DFT results

| Formula | System | Functional | Remark | Result |
|---|---|---|---|---|
| Si-doped wurtzite Al0.75Sc0.25N with Si on 6.25% of cation sites and charge-compensating vacancies on 2.08% of cation sites | (0001) layer, 0% biaxial strain, one quasi-random Al32Sc12Si3N48 structure, lowest polarization-inversion path found with no constraint on the path, 48 formula units | LDA | not checked against measurements | ΔE_sw (switching barrier) 69.3 meV per formula unit |
| wurtzite-structure AlN containing 8.33 at.% magnesium and 8.33 at.% zirconium relative to total cations | (0001)-oriented film at -3% epitaxial strain, biaxial, one Al40Mg4Zr4N48 special quasirandom structure, uniform switching through the hexagonal layered (h-BN-type) phase | PBEsol | not checked against measurements | ΔE_sw (switching barrier) 519.8 meV per formula unit; energy of the polarization-reversed state with respect to the starting state, for a fixed dopant arrangement 6.7 meV per formula unit; P_s = ΔP/2 along the c axis 139.6 μC cm⁻² |
| Sc-doped polar orthorhombic Hf0.5Zr0.5O2 (Pca2₁) with Sc on 12.5% of cation sites and charge-compensating vacancies on 3.12% of O sites | (001)-oriented film at -2% epitaxial strain, biaxial, one Hf14Zr14Sc4O62 special quasirandom structure, uniform switching through the Pbcm phase, oxygen ions passing through the cation planes | r2SCAN+rVV10 | not checked against measurements; the polar phase is strongly distorted | ΔE_sw (switching barrier) 162.5 meV per formula unit; energy of the polarization-reversed state with respect to the starting state, for a fixed dopant arrangement 19.0 meV per formula unit; P_s = ΔP/2 along the c axis 75.4 μC cm⁻² |
| polar orthorhombic (Pca21) HfO2 with Ce on 12.5% of the cation sites | (111)-oriented film at 0% epitaxial strain, biaxial, one Hf28Ce4O64 special quasirandom structure, uniform switching through the Pbcm phase, oxygen ions passing through the cation planes | r2SCAN+rVV10 | not checked against measurements | ΔE_sw (switching barrier) 164.7 meV per formula unit; energy of the polarization-reversed state with respect to the starting state, for a fixed dopant arrangement -0.3 meV per formula unit; P_s = ΔP/2 along the c axis 71.2 μC cm⁻²; spontaneous polarisation normal to the film surface, P_s,⊥ 41.5 μC cm⁻² |
| polar orthorhombic (Pca21) Hf0.25Zr0.75O2 with Ge on 3.12% of the cation sites | stress-free, one quasi-random Zr24Hf7GeO64 cell, uniform polarization reversal with oxygen crossing the cation planes, through Pbcm | HSE06 on r2SCAN+rVV10 geometries | not checked against measurements | ΔE_sw (switching barrier) 178.1 meV per formula unit |
| Sr-doped polar orthorhombic Hf0.5Zr0.5O2 (Pca2₁) with Sr on 3.12% of cation sites and charge-compensating vacancies on 1.56% of O sites | (111) film, 0% biaxial strain, Zr16Hf15SrO63 SQS cell, homogeneous polarization switching via the tetragonal phase | HSE06 on r2SCAN+rVV10 geometries | not checked against measurements | ΔE_sw (switching barrier) 53.5 meV per formula unit |
| wurtzite-structure GaN containing 8.33 at.% zinc and 8.33 at.% titanium relative to total cations | (0001)-oriented film at 0% epitaxial strain, biaxial, one Ga40Zn4Ti4N48 special quasirandom structure, uniform switching through the hexagonal layered (h-BN-type) phase | PBEsol | not checked against measurements | ΔE_sw (switching barrier) 441.1 meV per formula unit; energy of the polarization-reversed state with respect to the starting state, for a fixed dopant arrangement 1.3 meV per formula unit; P_s = ΔP/2 along the c axis 131.6 μC cm⁻² |
| wurtzite-structure Al0.75Sc0.25N containing 4.17 at.% zinc and 4.17 at.% zirconium relative to total cations | unstressed, one Al32Sc12Zr2Zn2N48 SQS, +P to −P along the lowest unconstrained path located, 48 f.u. switched | LDA | not checked against measurements | ΔE_sw (switching barrier) 65.5 meV per formula unit |
| wurtzite AlN with Mg on 8.33% of the cation sites and Sn on 8.33% of the cation sites | stress-free, one quasi-random Al40Mg4Sn4N48 cell, uniform polarization reversal through the layered hexagonal structure | LDA | not checked against measurements | ΔE_sw (switching barrier) 187.4 meV per formula unit; energy of the polarization-reversed state with respect to the starting state, for a fixed dopant arrangement 1.6 meV per formula unit; P_s = ΔP/2 along the c axis 131.0 μC cm⁻² |
| wurtzite-structure ZnO containing 8.33 at.% sodium and 8.33 at.% yttrium relative to total cations | unstressed, one Zn40Na4Y4O48 SQS, +P to −P along the lowest unconstrained path located, 48 f.u. switched | LDA | not checked against measurements | ΔE_sw (switching barrier) 45.7 meV per formula unit |
| La,Ta-codoped polar orthorhombic Hf0.5Zr0.5O2 (Pca2₁) with 6.25% La and 6.25% Ta on the cation sites | (001) film, 0% biaxial strain, Hf14Zr14La2Ta2O64 SQS cell, homogeneous polarization switching via the tetragonal phase | r2SCAN+rVV10 | not checked against measurements; probably an upper bound | ΔE_sw (switching barrier) 43.3 meV per formula unit |
| wurtzite-structure AlN containing 25 at.% calcium and 25 at.% germanium relative to total cations | stress-free, one Al24Ca12Ge12N48 SQS, homogeneous ferroelectric reversal along the path through the layered-hexagonal nonpolar reference | r2SCAN+rVV10 | not checked against measurements | ΔE_sw (switching barrier) 297.1 meV per formula unit; energy of the polarization-reversed state with respect to the starting state, for a fixed dopant arrangement 8.6 meV per formula unit; P_s = ΔP/2 along the c axis 119.0 μC cm⁻² |